Calculated properties

| crystal | system | method | remark | result |
|---|---|---|---|---|
| low-density amorphous structure of InGaZnO4 at 5.24 grams per cubic centimetre | Ga atom (bonded to 5 O at 1.84 to 2.29 Å), pristine structure from quench run 3 | r²SCAN | such values missed their lab check; a learned potential made the glass | ⁷¹Ga NMR quadrupolar coupling parameter C_Q -8.7 MHz; η (EFG) 0.84 |
| amorphous In-Ga-Zn-O (In:Ga:Zn = 1:3:2) | Ga atom (bonded to 5 O; 2.62 Å from the defect) at an O vacancy holding two H (charge +2; as one H on metal and a hydroxyl; the missing O was bonded to 2 In, 1 Ga and 1 Zn; nearest metals Ga at 1.7 Å, In at 2.2 Å, Zn at 2.6 Å, In at 2.7 Å and Ga at 3.7 Å) | r²SCAN | such values missed their lab check; a learned potential made the glass | ⁷¹Ga NMR quadrupolar coupling parameter C_Q 16.2 MHz; η (EFG) 0.65 |
| amorphous In-Ga-Zn-O (In:Ga:Zn = 5:1:3) | Ga atom (bonded to 4 O; 2.76 Å from the defect) at interstitial H (charge +1; as a hydroxyl; nearest metals Zn at 2.4 Å, In at 2.7 Å, Ga at 2.8 Å, In at 2.8 Å and Zn at 3.0 Å) | r²SCAN | such values missed their lab check; a learned potential made the glass | ⁷¹Ga NMR quadrupolar coupling parameter C_Q 12.1 MHz; η (EFG) 0.22 |
| amorphous Ga2O3 | Ga atom (bonded to 4 O; 3.13 Å from the defect) at an O vacancy (charge 0; the missing O was bonded to 3 Ga; nearest metals Ga at 1.1 Å, Ga at 1.7 Å, Ga at 2.6 Å, Ga at 3.1 Å and Ga at 3.5 Å) | LAK on r2SCAN geometries | such values missed their lab check; a learned potential made the glass | ⁷¹Ga NMR quadrupolar coupling parameter C_Q -12.8 MHz |